At the HSE06 level, Dy on the Li site in Li8Ta2O9 (P-1) (Wyckoff position 2i (0.29, 0.63, 0.05)) (remark: further charges may be stable; 4f levels left out) shows a (2+/+) double donor level above the valence band of 4.70 eV, a (2+/+) double donor level below the conduction band of 0.86 eV, a (+/0) donor level above the valence band of 5.05 eV and a (+/0) donor level below the conduction band of 0.51 eV. At the r²SCAN+rVV10 with HSE06 band edges level, Te on the Sb site in ScSbTe3 (Pnma) (growth conditions giving the lowest defect formation energy) shows a ΔHf (EF = E_VBM + Eg/2) of 0.85 eV. At the r²SCAN+rVV10 level, Sr3Ga2 (I4/mmm) shows a Sr–Ga nearest-neighbor distance of 3.30 Å. According to PBE0, a defect pair of Al on the Si site and Cu in an interstitial position in α-quartz silica (remark: the host may rearrange around Al_Si–Cu_i(-2)) has a (0/2−) transition level above the valence band of 7.19 eV. According to r²SCAN with HSE06 band edges, Ge on the S site in zincblende zinc sulfide (growth conditions giving the lowest defect formation energy) has a ΔHf (EF = E_VBM + Eg/2) of 2.63 eV. According to r²SCAN+rVV10, a random alloy of As1.467Sb0.533Te3 (R-3m) has an enthalpy of mixing of 5.1 meV/atom, a regular-solution interaction parameter of 0.065 eV per shared site, a ρ of 6.18 g cm⁻³ and a (V − V_Vegard)/V_Vegard of 1.5 %. At the r2SCAN level, the (100) Sc5Ag4Si6 surface (Immm) (top layer Sc5Ag4Si6, then Sc5Ag4Si6) shows a work function Φ of 4.21 eV. According to r²SCAN with HSE06 band edges, Ta on the Nb site in Nb2O2(SO4)3 (Pna2_1) (crystallographic site 4a located at 0.06, 0.12, 0) (remark: Its formation energy is below zero at every Fermi level, so either the crystal takes up this defect in bulk, or a competing phase that would limit it isn't listed) has a number of unpaired electrons in the +1 charge state of 1 and a number of unpaired electrons in the 0 charge state of 0.00. According to r²SCAN with HSE06 band edges, interstitial Lu in LuAG (LuAG) (growth conditions giving the lowest defect formation energy) (remark: further charges may be stable) has a ΔHf (EF = E_VBM + Eg/2) of 4.48 eV. According to r²SCAN with HSE06 band edges, H in an interstitial position in ZrAuIn (F-43m) (growth conditions giving the lowest defect formation energy) has an E_f(q = +1, EF = E_VBM) of 0.91 eV, an E_f(q = 0, EF = E_VBM) of 1.58 eV and an E_f(q = -1, EF = E_VBM) of 2.27 eV. At the r2SCAN level, the (001) surface of rubidium fluorosulfite (RbSO2F) (P2_1/m) (top layer F, then S) shows a γ_surf of 0.10 J/m². At the HSE06 level, a defect pair of N on the O site and N on the O site in monoclinic zirconia shows a (+/2−) transition level above the valence band of 2.66 eV and a (+/2−) transition level below the conduction band of 2.55 eV.